DFT results

optB88-vdW//rev-vdW-DF2 gives the elementary step CH2CHO* + O* → CHCHO* + OH* on Mo(321) (remark: not checked against measurements) a reaction energy with each species adsorbed separately of 0.31 eV.
rev-vdW-DF2//r2SCAN+rVV10 predicts that the etch step ClF3(g) → ClF (on 1 Al) + F (on 1 Al) + F (on 2 Al) (ClF3 breaking its Cl-F bond) on NiAl (110) surface, no adsorbates (0.92 nm² cell) (remark: not checked against measurements) has a product energy with respect to the separated reactants of -6.06 eV.
r2SCAN on r2SCAN+rVV10 geometries gives the reaction Si-O + H2 → Si-H + H-O of one molecule with one Si-O bond in FSG (SiOF) with 7 at.% F (modeled as Si36F8O68) (at one 1.62 Å bond picked as typical, with the attacked Si bonded to 4 O, and the leaving O to 2 Si at an angle of 128° to the bond) (remark: the same calculation in r2SCAN+rVV10 missed its lab check on reaction energies; the glass is a bond-switching model) an E(product) − E(empty glass) − E(free molecule) of 1.33 eV.
HSE06-D3(BJ)//r2SCAN+rVV10 predicts that the reaction O-H* + SiH3(nBu) → O-SiH2(nBu)* + H2 (SiH3(nBu) = butylsilane) on amorphous Al2O3 with 7.2×10¹⁴ OH/cm² (1.11 nm² cell) (remark: not checked against measurements; one patch of a glass that a learned potential made; the slab has a lower form) has an energy of the adsorbed products relative to the separated reactants of -1.24 eV, a reaction energy to the fully separated products, referenced to the separated reactants of -1.09 eV and a product desorption energy of 0.15 eV.
ωB97M-V//r2SCAN+rVV10 gives the ligand transfer F* + BBr3 → Br* + BFBr2, which hands Br to a top Hf atom (originally bonded to 5 F and 3 O) on fluorinated monoclinic HfO2(-111), with 18.3 F per nm² (1.31 nm² cell) (remark: not checked against measurements; a surface atom is also pulled from its site; the starting site has a lower form; the surface is metastable, as it has a lower form) a reaction energy from the separated reactants to the adsorbed products, before desorption of -0.21 eV.
r2SCAN+rVV10 predicts that the reaction AlMe2(OiPr) → AlMe(OiPr)* + Me* (AlMe2(OiPr) = isopropoxodimethylaluminium) at a full inhibitor layer of butanethiol (bound by BuSH → C4H9S* + ½ H2; 5.7 per nm²), less one molecule per cell, on clean (0001) surface of ruthenium (1.57 nm² cell) (remark: not checked against measurements) has an energy of the adsorbed products relative to the separated reactants of -1.41 eV.
optB88-vdW//rev-vdW-DF2 gives surface decomposition of CH2CCH2* to CH2CCH* + H* on the Si termination of NiSi2(111) (remark: not checked against measurements) a reaction energy with each species adsorbed separately of 0.71 eV.
optB88-vdW//rev-vdW-DF2 gives the reaction CH3C(CH3)CH3* → CH3C(CH2)CH3* + H* on Ru/Si-terminated CsCl-type RuSi(110) (remark: not checked against measurements) a reaction energy with each species adsorbed separately of 0.13 eV.
r2SCAN+rVV10//rev-vdW-DF2 gives the reaction Mo(N(CH3)2)4* + H* → Mo(N(CH3)2)3* + HN(CH3)2* on Mo/N-terminated β-Mo2N(001) (remark: this method puts whole depositions too far uphill; may include the slab's own magnetism) a reaction energy with each species adsorbed separately of -1.07 eV.
rev-vdW-DF2 predicts that the surface reaction SiH2CH3* → SiHCH3* + H* on the Si-terminated MnP-type RhSi(011) surface (axes b < a < c) (remark: not checked against measurements) has a reaction energy with each species adsorbed separately of -0.10 eV.
optB88-vdW//r2SCAN+rVV10 predicts that the reaction O-H* + MoO2Br2 → O-MoO2Br* + HBr on amorphous WO3 with 4.1 OH per nm² (a model of tungsten's native oxide) (1.46 nm² cell) (remark: not checked against measurements; one patch of a glass that a learned potential made) has an energy of the adsorbed products relative to the separated reactants of -0.38 eV, a reaction energy to the fully separated products, referenced to the separated reactants of -0.10 eV and a product desorption energy of 0.28 eV.
RPBE//rev-vdW-DF2 predicts that the acetylacetonate detachment step on Al–Co-terminated CoAl(110) (Al(CH3CH(CH2)CH3)2(acac)* → Al(CH3CH(CH2)CH3)2* + acac*) (acac: acetylacetonate) (remark: this method puts whole depositions too far uphill) has a reaction energy with each species adsorbed separately of 0.36 eV.